DFT results

| formula | space group | system | theory | average displacement of first-nearest-neighbor atoms away from the defect site [Å] | maximum change in position of a host atom [Å] |
|---|---|---|---|---|---|
| Cd5HgS6 | P3m1 | neutral Cd monovacancy (site 3 of 5), supercell of 36 atoms | r2SCAN meta-GGA | -0.110 | 0.177 |